First-principles data

According to r2SCAN, CsBeNbO4 (F-43m) has a volume of 18.4 Å3/atom.